CsUAuTe3 (Cmcm) was studied in PBEsol (remark: doubtful: the result may have an error that comes from the set-up or the analysis), where its maximum local spin moment equals 2.037 μB.
AgTmSe2 (silver thulium selenide) (R-3m) (in the NaTmSe2 lattice) was studied in HSE06, where its maximum local spin moment equals 1.959 μB.
NpH3 (neptunium hydride) (P-3m1) was studied in HSE12 (remark: doubtful: the result may have an error that comes from the set-up or the analysis), where its maximum local spin moment equals 2.801 μB.
Ba2MnO3 (barium manganese oxide) (P-3m1) (pressurized to 16 GPa) was studied in SCAN, where its maximum local spin moment equals 4.490 μB.